{"compound": "Ag4CuBr5", "space_group": "R3m, rhombohedral", "method": "r2SCAN+rVV10", "calculated band gap [eV]": 0.7}
{"compound": "GaSiO3", "space_group": "C2/c, monoclinic", "method": "HSE06", "calculated band gap [eV]": 4.2}